With PBE0-D3(BJ)/SMD//B3LYP-D4, we obtain for Ge-H scission by H2O (aq., Ge(SiH3)2(OH)-H cluster for SiGe) (3 additional explicit water molecules, pure water, direct pathway without an adduct) (remark: this method missed its lab check) a free energy of the pre-reaction complex with respect to the isolated reactants at 25 °C of 9.9 kJ/mol, an activation free energy ΔG‡ for Ge–H scission with Ge–O bond formation and 2 H transfers at 25 °C (referenced to infinitely separated reactants) of 151.3 kJ/mol and a ΔG of the product complex vs. separated reactants (25 °C) of 10.1 kJ/mol.
With PBE0-D3(BJ)/SMD//B3LYP-D4, we obtain for Si–O bond cleavage in Si(OSiH3)2(OH)-OH (a cluster model of SiO2) by H3PO4 in aqueous solution (3 added explicit waters, c(etchant) = 1 mol/L, along the associative path) (remark: this method missed its lab check) a free energy of the pre-reaction complex with respect to the isolated reactants at 25 °C of 8.8 kJ/mol, a ΔG‡(TS1) vs. separated reactants (Si–O formation, 25 °C) of 50.7 kJ/mol, a Gibbs energy change from the separated reactants to the first intermediate (adduct) at 25 °C of 41.4 kJ/mol, a ΔG(IM2) relative to isolated reactants (adduct, T = 25 °C) of 58.2 kJ/mol, a relative Gibbs energy of TS3 (Si-O scission, 25 °C, separated reactants = 0) of 61.6 kJ/mol and a ΔG of the product complex vs. separated reactants (25 °C) of 13.4 kJ/mol.
Calculations on the aqueous cleavage of the Si-O bond of Si(OH)F2-OH by OH⁻ (3 added explicit waters, c(etchant) = 1 mol/L, along the associative path) with ωB97M-V/C-PCM//B3LYP-D4 (remark: this method missed its lab check) yield a free energy of the pre-reaction complex with respect to the isolated reactants at 25 °C of -41.9 kJ/mol, a Gibbs free energy difference ΔG at 25 °C of transition state 1 (Si-O formation accompanied by H transfer) with respect to the sum of the isolated reactants of 10.0 kJ/mol, a free energy of the adduct intermediate relative to the isolated reactants at 25 °C of -58.8 kJ/mol, a Gibbs free energy of TS2 (Si–O bond cleavage with 2 H transfers) relative to the separated reactants at 25 °C of 8.2 kJ/mol and a ΔG of the product complex vs. separated reactants (25 °C) of -58.8 kJ/mol.
With PBE0-D3(BJ)/SMD//B3LYP-D4, we obtain for the aqueous cleavage of the Si-N bond of Si(NH2)3-N(CH3)SiH3 (a cluster model of SiCN) by F⁻ (3 further explicit waters, etchant at 1 mol/L, associative path) (remark: this method missed its lab check) a free energy of the pre-reaction complex with respect to the isolated reactants at 25 °C of 26.3 kJ/mol, a ΔG‡(TS1) vs. separated reactants (Si–F formation, 25 °C) of 73.3 kJ/mol, a Gibbs energy change from the separated reactants to the first intermediate (adduct) at 25 °C of 51.6 kJ/mol, a G_rel of the 2nd TS (H transfer, 25 °C, reference: reactants at infinite separation) of 73.7 kJ/mol, a ΔG(IM2) relative to isolated reactants (adduct, T = 25 °C) of 67.5 kJ/mol and a relative Gibbs energy of TS3 (Si-N scission, 25 °C, separated reactants = 0) of 71.1 kJ/mol.
Calculations on H2PO4⁻-promoted Si–O bond hydrolysis of the SiO2 cluster model Si(OSiH3)2(OH)-OSiH3 in water (3 added explicit waters, c(etchant) = 1 mol/L, along the associative path) with r2SCAN-D4/SMD//B3LYP-D4 (remark: this method missed its lab check) yield a free energy of the pre-reaction complex with respect to the isolated reactants at 25 °C of 10.3 kJ/mol, a ΔG‡(TS1) vs. separated reactants (Si–O formation, 25 °C) of 58.5 kJ/mol, a Gibbs energy change from the separated reactants to the first intermediate (adduct) at 25 °C of 51.7 kJ/mol, a G_rel of the 2nd TS (H transfer, 25 °C, reference: reactants at infinite separation) of 46.3 kJ/mol, a ΔG(IM2) relative to isolated reactants (adduct, T = 25 °C) of 42.5 kJ/mol and a relative free energy ΔG of the adduct INT3 at 25 °C with the separated reactants as reference of 53.7 kJ/mol.
Calculations on Si–Si bond rupture in aqueous medium with HF as the etching species (silicon represented by the cluster SiHF2–SiH3) (3 added explicit waters, c(etchant) = 1 mol/L, along the associative path) with LC-ωPBE-D3(BJ)/SMD//B3LYP-D4 (remark: this method missed its lab check) yield a free energy of the pre-reaction complex with respect to the isolated reactants at 25 °C of 22.8 kJ/mol, a ΔG_TS1 vs. isolated reactants (Si–F bond making plus 2 H transfers, T = 25 °C) of 28.9 kJ/mol, a free energy of the adduct intermediate relative to the isolated reactants at 25 °C of 12.1 kJ/mol, a Gibbs energy ΔG of the second TS (silicon–silicon bond cleavage and hydrogen transfer) relative to the separate reactants at 25 °C of 94.0 kJ/mol and a ΔG of the product complex vs. separated reactants (25 °C) of -89.2 kJ/mol.
Calculations on the aqueous cleavage of the Si-O bond of SiF3-OSiH3 (a cluster model of SiO2) by NH2O⁻ (3 further explicit waters, etchant at 1 mol/L, associative path) with ωB97M-V/C-PCM//B3LYP-D4 (remark: this method missed its lab check) yield a free energy of the pre-reaction complex with respect to the isolated reactants at 25 °C of 51.1 kJ/mol, a Gibbs energy change from the separated reactants to the first intermediate (adduct) at 25 °C of -41.8 kJ/mol, a ΔG‡ of TS2 (Si–O bond making with H transfer, 25 °C) measured from the separated reactants of -25.9 kJ/mol, a ΔG(IM2) relative to isolated reactants (adduct, T = 25 °C) of -94.1 kJ/mol, a relative Gibbs energy of TS3 (Si-N scission, 25 °C, separated reactants = 0) of -65.8 kJ/mol and a relative free energy ΔG of the adduct INT3 at 25 °C with the separated reactants as reference of -94.9 kJ/mol.
Calculations on Al-O bond breaking by F⁻(aq) in Al2O3 modeled as an AlF2(H2O)-OAl(OH)2(H2O) cluster (3 added explicit waters, c(etchant) = 1 mol/L, via initial addition of the new group to the metal) with ωB97M-V/C-PCM//B3LYP-D4 (remark: this method missed its lab check; includes the metal's uptake of water; the metal may hold too few waters; forms with a further bridge, which can be much lower, were left out) yield a free energy of the pre-reaction complex with respect to the isolated reactants at 25 °C of -36.5 kJ/mol, a Gibbs free energy difference ΔG at 25 °C of transition state 1 (Al-F formation accompanied by H transfer) with respect to the sum of the isolated reactants of -5.0 kJ/mol, a ΔG of the intermediate vs. separated reactants (bond intact, new ligand other than H2O on the metal, 25 °C) of -77.8 kJ/mol, a ΔG_TS2 relative to the free reactants (Al-O breaking, T = 25 °C) of -39.2 kJ/mol and a ΔG of the product complex vs. separated reactants (25 °C) of -51.9 kJ/mol.
With ωB97M-V/C-PCM//B3LYP-D4, we obtain for the aqueous cleavage of the Si-O bond of Si(CH3)3-OSi(OH)3 (a cluster model of a silylated oxide or low-k film) by H3PO4 (3 further explicit waters, etchant at 1 mol/L, direct path with no adduct) (remark: this method missed its lab check) a free energy of the pre-reaction complex with respect to the isolated reactants at 25 °C of 16.0 kJ/mol, a Gibbs energy of the transition state relative to the separated reactants (Si-O forms, Si-O breaks and H transfer, 25 °C) of 108.1 kJ/mol and a ΔG of the product complex vs. separated reactants (25 °C) of 20.2 kJ/mol.
With ωB97M-V/SMD//B3LYP-D4, we obtain for the aqueous cleavage of the B-O bond of B(OH)F-OSi(OH)3 (a cluster model of borosilicate glass) by HF2⁻ (3 further explicit waters, etchant at 1 mol/L, associative path) (remark: this method missed its lab check) a free energy of the pre-reaction complex with respect to the isolated reactants at 25 °C of 12.2 kJ/mol, a ΔG‡(TS1) vs. separated reactants (B–F formation, 25 °C) of 25.7 kJ/mol, a free energy of the adduct intermediate relative to the isolated reactants at 25 °C of -24.9 kJ/mol, a Gibbs free energy of TS2 (B–O bond cleavage with 2 H transfers) relative to the separated reactants at 25 °C of 29.3 kJ/mol and a ΔG of the product complex vs. separated reactants (25 °C) of -47.5 kJ/mol.
Calculations on the aqueous cleavage of the Si-O bond of SiF2-O in the ring SiF2O(SiH2O)4 (a cluster model of SiO2) by H3PO4 (3 further explicit waters, etchant at 1 mol/L, associative path) with LC-ωPBE-D3(BJ)/SMD//B3LYP-D4 (remark: this method missed its lab check) yield a free energy of the pre-reaction complex with respect to the isolated reactants at 25 °C of 23.4 kJ/mol, a ΔG‡(TS1) vs. separated reactants (Si–O formation, 25 °C) of 25.2 kJ/mol, a Gibbs energy change from the separated reactants to the first intermediate (adduct) at 25 °C of 15.0 kJ/mol, a ΔG(IM2) relative to isolated reactants (adduct, T = 25 °C) of 38.1 kJ/mol, a relative Gibbs energy of TS3 (Si-O scission, 25 °C, separated reactants = 0) of 47.5 kJ/mol and a ΔG of the product complex vs. separated reactants (25 °C) of 41.7 kJ/mol.
With ωB97M-V/SMD//B3LYP-D4, we obtain for the aqueous oxidation of the Si-H bond of Si(NH2)3-H (a cluster model of hydrogen-rich nitride or polysilazane) by H2O2 (stepwise oxidation mechanism, 3 additional explicit waters, etchant concentration 1 mol/L) (remark: this method missed its lab check) a free energy of the pre-reaction complex with respect to the isolated reactants at 25 °C of 15.0 kJ/mol, a Gibbs energy change from the separated reactants to the first intermediate (adduct) at 25 °C of -13.0 kJ/mol, a G_rel of the 2nd TS (H transfer, 25 °C, reference: reactants at infinite separation) of 7.8 kJ/mol, a ΔG(IM2) relative to isolated reactants (adduct, T = 25 °C) of 1.1 kJ/mol, a ΔG‡ for Si-O bond formation via TS3 measured from the separated reactants at 25 °C of 52.8 kJ/mol and a relative free energy ΔG of the adduct INT3 at 25 °C with the separated reactants as reference of 52.6 kJ/mol.
With r2SCAN-D4/SMD//B3LYP-D4, we obtain for the aqueous cleavage of the Ti-O bond of Ti(OH)2F-OTi(OH)3 (a cluster model of TiO2) by HF (3 further explicit waters, etchant at 1 mol/L, a path on which the metal first binds the new group) (remark: this method missed its lab check; includes the metal's uptake of water; the metal may hold too few waters; forms with a further bridge, which can be much lower, were left out) a free energy of the pre-reaction complex with respect to the isolated reactants at 25 °C of -10.1 kJ/mol, a Gibbs free energy difference ΔG at 25 °C of transition state 1 (Ti-F formation accompanied by H transfer) with respect to the sum of the isolated reactants of 6.5 kJ/mol, a Gibbs free energy of the first intermediate (bond intact, new non-water ligand on the metal) relative to the separated reactants at 25 °C of -40.9 kJ/mol, a G_rel of the 2nd TS (H transfer, 25 °C, reference: reactants at infinite separation) of -10.8 kJ/mol, a relative Gibbs energy ΔG of INT2 (bond uncleaved, incoming non-water group bound to the metal, 25 °C, separated reactants as zero) of -14.0 kJ/mol and a relative Gibbs energy of TS3 (Ti-O scission, 25 °C, separated reactants = 0) of 7.8 kJ/mol.
With r2SCAN-D4/SMD//B3LYP-D4, we obtain for Ge-H bond cleavage in GeH(SiH3)(OH)-H (SiGe cluster model) by aqueous OH⁻ (3 added explicit waters, c(etchant) = 1 mol/L, along the associative path) (remark: this method missed its lab check) a free energy of the pre-reaction complex with respect to the isolated reactants at 25 °C of 5.5 kJ/mol, a Gibbs free energy difference ΔG at 25 °C of transition state 1 (Ge-O formation accompanied by H transfer) with respect to the sum of the isolated reactants of 33.4 kJ/mol, a Gibbs energy change from the separated reactants to the first intermediate (adduct) at 25 °C of 29.6 kJ/mol, a Gibbs free energy of the second intermediate (bond cleaved, new group on the central atom) relative to the separated reactants at 25 °C of 75.4 kJ/mol, a Gibbs free energy of TS3 (H transfer) relative to the separated reactants at 25 °C of 74.7 kJ/mol and a ΔG of the product complex vs. separated reactants (25 °C) of -1.8 kJ/mol.
With LC-ωPBE-D3(BJ)/SMD//B3LYP-D4, we obtain for the aqueous cleavage of the Si-O bond of SiF3-OSO2OH (a cluster model of SiO2 in sulfuric acid) by HF (3 added explicit waters, c(etchant) = 1 mol/L, along the associative path) (remark: this method missed its lab check) a free energy of the pre-reaction complex with respect to the isolated reactants at 25 °C of -38.5 kJ/mol, a ΔG_TS1 vs. isolated reactants (Si–F bond making plus 2 H transfers, T = 25 °C) of -18.0 kJ/mol, a free energy of the adduct intermediate relative to the isolated reactants at 25 °C of -57.8 kJ/mol and a ΔG of the product complex vs. separated reactants (25 °C) of -56.5 kJ/mol.
With ωB97M-V/SMD//B3LYP-D4, we obtain for the aqueous cleavage of the Hf-O bond of Hf(OH)3-OTi(OH)3 (a cluster model of doped or mixed HfO2) by HCl (extra explicit H2O: 3, etchant: 1 mol/L, preassociated, pathway: metal binds incoming ligand first) (remark: this method missed its lab check; includes the metal's uptake of water; the metal may hold too few waters; forms with a further bridge, which can be much lower, were left out) a free energy of the pre-reaction complex with respect to the isolated reactants at 25 °C of -91.6 kJ/mol, a ΔG‡(TS1) vs. separated reactants (Hf–Cl formation, 25 °C) of -55.7 kJ/mol, a Gibbs free energy of the first intermediate (bond intact, new non-water ligand on the metal) relative to the separated reactants at 25 °C of -89.8 kJ/mol, a G_rel of the 2nd TS (H transfer, 25 °C, reference: reactants at infinite separation) of -42.8 kJ/mol, a relative Gibbs energy ΔG of INT2 (bond uncleaved, incoming non-water group bound to the metal, 25 °C, separated reactants as zero) of -63.0 kJ/mol and a relative Gibbs energy of TS3 (Hf-O scission, 25 °C, separated reactants = 0) of -11.6 kJ/mol.